DFT results

## amorphous phase of In-Ga-Zn-O with 2:1:3 cation stoichiometry, In atom (bonded to 7 O; 3.92 Å from the defect) at interstitial H (charge +1; as a hydroxyl; nearest metals Zn at 2.3 Å, In at 2.3 Å, Zn at 2.4 Å, Ga at 2.7 Å and Zn at 3.0 Å)
HSE06 on r2SCAN geometries results
remark: such values missed their lab check, which had only other elements; a learned potential made the glass; the sign means little, as η is near 1
C_Q(¹¹⁵In): 179 MHz

## amorphous InGaZnO4 with a low mass density of 4.75 g cm⁻³, In atom (with a share of the trapped electrons; neighbours O at 2.17 and 2.22 Å; nearest metal Zn at 3.21 Å; 3.54 Å from the defect) at interstitial H (charge -1; as a hydroxyl; nearest metals Ga at 2.4 Å, Ga at 2.5 Å, Zn at 2.5 Å, Zn at 3.2 Å and In at 3.4 Å)
LAK on r2SCAN geometries results
remark: such values missed their lab check, which had only other elements; a learned potential made the glass; metals trap two of the electrons, and in HSE06 such forms are almost never as stable as charge +1; includes a lasting rearrangement of the glass
C_Q(¹¹⁵In): -399 MHz
asymmetry ηQ of the quadrupole coupling tensor: 0.89

## a-InGaO (In:Ga = 3:1), In atom (bonded to 5 O; to 6 O without the defect; 3.58 Å from the defect) at an O vacancy (charge 0; the missing O was bonded to 4 In; nearest metals In at 1.9 Å, In at 2.1 Å, In at 2.3 Å, In at 3.0 Å and Ga at 3.2 Å)
r²SCAN results
remark: such values missed their lab check, which had only other elements; a learned potential made the glass; it may ionize in a larger cell
C_Q(¹¹⁵In): 264 MHz
asymmetry ηQ of the quadrupole coupling tensor: 0.34

## amorphous phase of In-Ga-Zn-O with 2:2:1 cation stoichiometry, In atom (bonded to 5 O; 3.27 Å from the defect) at interstitial H (charge +1; as a hydroxyl; nearest metals In at 2.4 Å, In at 2.6 Å, Ga at 2.7 Å, In at 3.1 Å and In at 3.3 Å)
r²SCAN results
remark: such values missed their lab check, which had only other elements; a learned potential made the glass; includes a lasting rearrangement of the glass; the sign means little, as η is near 1
C_Q(¹¹⁵In): 185 MHz
asymmetry ηQ of the quadrupole coupling tensor: 0.93

## amorphous phase of In-Ga-Zn-O with 10:1:1 cation stoichiometry, In atom (bonded to 5 O; 2.75 Å from the defect) at interstitial H (charge +1; as a hydroxyl; nearest metals In at 2.7 Å, In at 2.7 Å, In at 2.8 Å, In at 2.8 Å and In at 2.9 Å)
LAK on r2SCAN geometries results
remark: such values missed their lab check, which had only other elements; a learned potential made the glass
C_Q(¹¹⁵In): 158 MHz

## amorphous In2O3, In atom (bonded to 5 O; 2.58 Å from the defect) at an O vacancy holding two H (charge +2; as one H on metal and a hydroxyl; the missing O was bonded to 4 In; nearest metals In at 2.1 Å, In at 2.5 Å, In at 2.8 Å, In at 2.9 Å and In at 3.5 Å)
r²SCAN results
remark: such values missed their lab check, which had only other elements; a learned potential made the glass
C_Q(¹¹⁵In): 350 MHz
asymmetry ηQ of the quadrupole coupling tensor: 0.77

## amorphous In-Ga-Zn oxide (In:Ga:Zn = 3:1:1), In atom (bonded to 5 O at 2.06 to 2.32 Å), defect-free, quenched sample 1
r2SCAN with semicore states results
remark: such values missed their lab check, which had only other elements; a learned potential made the glass; the sign means little, as η is near 1
C_Q(¹¹⁵In): -240 MHz

## a-InGaO (In:Ga = 1:1), In atom (bonded to 6 O at 2.11 to 2.28 Å), no defects, quench #1
r²SCAN results
remark: such values missed their lab check, which had only other elements; a learned potential made the glass
C_Q(¹¹⁵In): 156 MHz
asymmetry ηQ of the quadrupole coupling tensor: 0.81

## amorphous phase of In-Ga-Zn-O with 3:1:2 cation stoichiometry, In atom (bonded to 6 O at 2.14 to 2.38 Å), no defects, quench #7
LAK on r2SCAN geometries results
remark: such values missed their lab check, which had only other elements; a learned potential made the glass
C_Q(¹¹⁵In): -131 MHz

## amorphous phase of In-Ga-Zn-O with 1:1:2 cation stoichiometry, In atom (bonded to 5 O; to 6 O without the defect; 2.52 Å from the defect) at interstitial H (charge +1; as a hydroxyl; nearest metals Zn at 2.3 Å, In at 2.5 Å, Zn at 2.6 Å, In at 2.7 Å and Zn at 3.2 Å)
r²SCAN results
remark: such values missed their lab check, which had only other elements; a learned potential made the glass
C_Q(¹¹⁵In): 244 MHz
asymmetry ηQ of the quadrupole coupling tensor: 0.77

## a-InZnO (In:Zn = 1:1), In atom (bonded to 5 O at 2.02 to 2.30 Å) (the lower in coupling of 2 such), no defects, quench #1
r²SCAN results
remark: such values missed their lab check, which had only other elements; a learned potential made the glass; the sign means little, as η is near 1
C_Q(¹¹⁵In): -296 MHz
asymmetry ηQ of the quadrupole coupling tensor: 0.96

## amorphous phase of In-Ga-Zn-O with 2:1:1 cation stoichiometry, In atom (bonded to 6 O; 3.95 Å from the defect) at an O vacancy holding one H (charge +1; as H on metal; the missing O was bonded to 1 In, 1 Ga and 1 Zn; nearest metals Zn at 1.7 Å, In at 2.1 Å, Ga at 2.5 Å, Ga at 3.0 Å and Zn at 3.6 Å)
r²SCAN results
remark: such values missed their lab check, which had only other elements; a learned potential made the glass; includes a lasting rearrangement of the glass
C_Q(¹¹⁵In): -149 MHz
asymmetry ηQ of the quadrupole coupling tensor: 0.56

## amorphous In-Zn oxide (In:Zn = 2:1), In atom (bonded to 6 O at 2.11 to 2.44 Å), defect-free, quenched sample 2
r²SCAN results
remark: such values missed their lab check, which had only other elements; a learned potential made the glass
C_Q(¹¹⁵In): 301 MHz
asymmetry ηQ of the quadrupole coupling tensor: 0.60

## amorphous phase of In-Ga-Zn-O with 4:2:3 cation stoichiometry, In atom (bonded to 5 O and 1 H; to 6 O without the defect; 2.34 Å from the defect) at an O vacancy holding one H (charge +1; as H on metal; the missing O was bonded to 3 In and 1 Zn; nearest metals In at 2.1 Å, In at 2.3 Å, Zn at 2.3 Å, In at 2.4 Å and Zn at 3.2 Å)
r²SCAN results
remark: such values missed their lab check, which had only other elements; a learned potential made the glass
C_Q(¹¹⁵In): -120 MHz
asymmetry ηQ of the quadrupole coupling tensor: 0.44

## amorphous phase of In-Ga-Zn-O with 1:4:1 cation stoichiometry, In atom (with a share of the trapped electrons; neighbours O at 2.10, 2.13 and 2.59 Å; nearest metal In at 2.88 Å; 2.77 Å from the defect) at interstitial H (charge -1; as a hydroxyl; nearest metals Ga at 2.6 Å, In at 2.7 Å, In at 2.8 Å, In at 2.9 Å and Zn at 2.9 Å)
HSE06 on r2SCAN geometries results
remark: such values missed their lab check, which had only other elements; a learned potential made the glass; metals trap two of the electrons, and in HSE06 such forms are almost never as stable as charge +1; includes a lasting rearrangement of the glass
C_Q(¹¹⁵In): -517 MHz
asymmetry ηQ of the quadrupole coupling tensor: 0.89

## amorphous phase of In-Ga-Zn-O with 5:1:6 cation stoichiometry, In atom (bonded to 5 O; 3.15 Å from the defect) at interstitial H (charge -1; as a hydroxyl; nearest metals Zn at 2.4 Å, Zn at 2.5 Å, In at 2.6 Å, In at 2.6 Å and In at 3.1 Å)
HSE06 on r2SCAN geometries results
remark: such values missed their lab check, which had only other elements; a learned potential made the glass; it may ionize in a larger cell; metals trap two of the electrons, and in HSE06 such forms are almost never as stable as charge +1; includes a lasting rearrangement of the glass; the sign means little, as η is near 1
C_Q(¹¹⁵In): -138 MHz

## amorphous phase of In-Ga-Zn-O with 2:1:2 cation stoichiometry, In atom (bonded to 4 O; to 5 O without the defect; 3.95 Å from the defect) at interstitial H (charge -1; as H on metal; nearest metals Zn at 1.6 Å, In at 2.1 Å, Zn at 2.5 Å, Ga at 2.5 Å and Zn at 3.2 Å)
HSE06 on r2SCAN geometries results
remark: such values missed their lab check, which had only other elements; a learned potential made the glass; usually not the lowest form at this charge; includes a lasting rearrangement of the glass
C_Q(¹¹⁵In): 281 MHz

## amorphous phase of In-Ga-Zn-O with 4:1:1 cation stoichiometry, In atom (bonded to 5 O; 3.78 Å from the defect) at an O vacancy holding one H (charge +1; as H on metal; the missing O was bonded to 3 In and 1 Ga; nearest metals In at 2.2 Å, In at 2.3 Å, Zn at 2.8 Å, In at 2.8 Å and Ga at 3.3 Å)
LAK on r2SCAN geometries results
remark: such values missed their lab check, which had only other elements; a learned potential made the glass
C_Q(¹¹⁵In): -155 MHz

## a-InGaO (In:Ga = 2:1), In atom (bonded to 5 O; 3.63 Å from the defect) at an O vacancy holding two H (charge 0; as two H on metals; the missing O was bonded to 3 In and 1 Ga; nearest metals Ga at 1.9 Å, In at 2.2 Å, In at 2.3 Å, In at 2.5 Å and In at 3.4 Å)
HSE06 on r2SCAN geometries results
remark: such values missed their lab check, which had only other elements; a learned potential made the glass
C_Q(¹¹⁵In): -198 MHz

## amorphous phase of In-Ga-Zn-O with 3:2:1 cation stoichiometry, In atom (bonded to 5 O; 3.19 Å from the defect) at interstitial H (charge -1; as H on metal; nearest metals In at 1.9 Å, In at 1.9 Å, Zn at 2.7 Å, In at 3.2 Å and In at 3.3 Å)
r²SCAN results
remark: such values missed their lab check, which had only other elements; a learned potential made the glass; usually not the lowest form at this charge
C_Q(¹¹⁵In): 176 MHz
asymmetry ηQ of the quadrupole coupling tensor: 0.69

## amorphous phase of In-Ga-Zn-O with 1:2:1 cation stoichiometry, In atom (bonded to 6 O; 3.93 Å from the defect) at interstitial H (charge -1; as a hydroxyl; nearest metals Zn at 2.4 Å, Ga at 2.5 Å, Zn at 2.6 Å, Ga at 2.7 Å and Zn at 2.7 Å)
r²SCAN results
remark: such values missed their lab check, which had only other elements; a learned potential made the glass; it may ionize in a larger cell; metals trap two of the electrons, and in HSE06 such forms are almost never as stable as charge +1; the sign means little, as η is near 1
C_Q(¹¹⁵In): 113 MHz
asymmetry ηQ of the quadrupole coupling tensor: 1